Calculated properties

Formula; Symmetry; Case; Theory; Result
Sr2Pd4AuSb3; P-4m2; 121Sb Mössbauer spectrum; r²SCAN; mean isomer shift δ with respect to InSb 1.11 mm/s
defect chalcopyrite CdGa2Se4; I-4; -; r²SCAN+SOC; "split-off energy Δso 0.39 eV; magnitude of the valence-band spin splitting 0.00 meV; conduction band spin-splitting energy 0.00 meV"